{"formula": "Zn₃Cd₃Se₅Te", "sg": "P3m1", "xc": "GGA-PBEsol", "ΔHf [eV/atom]": -0.55}
{"formula": "ZrCaSi₂O₇", "sg": "C2", "xc": "r2SCAN+D3(BJ)", "ΔHf [eV/atom]": -3.38}
{"formula": "HfPdZn2", "sg": "F-43m", "xc": "GGA-PBEsol", "ΔHf [eV/atom]": -0.43}
{"formula": "Ta₂Ge₃", "sg": "I4/mmm", "xc": "r2SCAN+SOC", "ΔHf [eV/atom]": -0.04}
{"formula": "Re₃Nb", "sg": "P4₂/mmc", "xc": "HSE06 hybrid DFT", "ΔHf [eV/atom]": -0.07}
{"formula": "CaPdTe", "sg": "I41md", "xc": "DFT-LDA", "remark": "doubtful: it includes the strain energy of another functional's geometry", "ΔHf [eV/atom]": -1.02}
{"formula": "NiPtLa₂N", "sg": "P4/mmm", "xc": "HSE06 hybrid DFT", "ΔHf [eV/atom]": -1.00}
{"formula": "GaB₃N₃As", "sg": "R3m", "xc": "PET-OMAD-S (machine-learned potential)", "ΔHf [eV/atom]": -0.37}
{"formula": "Sn₂SiGe₃", "sg": "Cm", "xc": "PBEsol+SOC", "remark": "doubtful: it includes the strain energy of another functional's geometry", "ΔHf [eV/atom]": 0.05}
{"formula": "Zn3SSeTe", "sg": "Imm2", "xc": "GGA-PBEsol", "ΔHf [eV/atom]": -0.59}
{"formula": "ordered WSi₀.₅Ge₀.₅", "sg": "P2/m", "xc": "HSE06 hybrid DFT", "ΔHf [eV/atom]": 0.42}
{"formula": "In5AlSb3As3", "sg": "P3m1", "xc": "PET-OMat-S (machine-learned potential)", "ΔHf [eV/atom]": -0.16}
{"formula": "SbSe₂S₃F", "sg": "P1", "xc": "PET-MAD-S 1.6+D3(BJ) (machine-learned potential)", "ΔHf [eV/atom]": -0.47}
{"formula": "CaRu2P2", "sg": "I4/mmm", "xc": "HSE06 hybrid DFT", "ΔHf [eV/atom]": -1.09}
{"formula": "Ir₃Si", "sg": "P4/mmm", "xc": "GGA-PBEsol", "ΔHf [eV/atom]": -0.18, "observed": "Ir3Si (I4/mcm): formation enthalpy -36.7 kcal/mol (298 K)"}
{"formula": "AuAsCO", "sg": "P2₁/m", "xc": "DFT-LDA", "ΔHf [eV/atom]": 0.02}
{"formula": "IrRuGeSi", "sg": "P4mm", "xc": "GGA-PBEsol", "ΔHf [eV/atom]": -0.36}
{"formula": "Ga₂BeTe₃Se", "sg": "P1", "xc": "r2SCAN meta-GGA", "ΔHf [eV/atom]": -0.50}
{"formula": "Ag₂CaSiSe₄", "sg": "I4̄2m", "xc": "SevenNet-0 (machine-learned potential)", "ΔHf [eV/atom]": -0.70}
{"formula": "MoZrTe₄", "sg": "Pmmn", "xc": "rVV10", "ΔHf [eV/atom]": -0.39}
{"formula": "Na2InScSeS3", "sg": "Pm", "xc": "MACE-MPA-0 (machine-learned potential)", "ΔHf [eV/atom]": -1.26}
{"formula": "VCa₂O₄", "sg": "I4/mmm", "xc": "r2SCAN+rVV10", "ΔHf [eV/atom]": -3.12}
{"formula": "Na3VH6", "sg": "R-3", "xc": "r2SCAN meta-GGA", "remark": "doubtful: the run may have ended in a false, metastable or unconverged electronic or spin state", "ΔHf [eV/atom]": -0.17}
{"formula": "ZnHg₂Cd₂S₅", "sg": "I4̄m2", "xc": "SCAN+rVV10", "remark": "doubtful: it includes the strain energy of another functional's geometry", "ΔHf [eV/atom]": -0.57}
{"formula": "Ru₂W₂Ta", "sg": "I4/mmm", "xc": "GGA-PBEsol", "ΔHf [eV/atom]": 0.13}
{"formula": "Nb8Cu2AlIn", "sg": "P422", "xc": "HSE06 hybrid DFT", "ΔHf [eV/atom]": 0.07}
{"formula": "Ca₂SrBa₃F₆", "sg": "C2/m", "xc": "SG4", "ΔHf [eV/atom]": -2.82}
{"formula": "CuAuAsO₄", "sg": "I4̄", "xc": "HSE06 hybrid DFT", "ΔHf [eV/atom]": -0.54}
{"formula": "ordered Mg₀.₅Cd₀.₅Te", "sg": "Pmc2₁", "xc": "DFT-LDA", "ΔHf [eV/atom]": -0.59}
{"formula": "NiCoAu₂Ca₂P₄", "sg": "C222", "xc": "PET-OMat-S (machine-learned potential)", "ΔHf [eV/atom]": -0.52}
{"formula": "CdPb₄Se₅", "sg": "I4/m", "xc": "DFT-LDA", "remark": "doubtful: it includes the strain energy of another functional's geometry", "ΔHf [eV/atom]": -0.47}
{"formula": "Au2Ag8InSn", "sg": "Cm", "xc": "PET-OMat-S (machine-learned potential)", "ΔHf [eV/atom]": -0.03}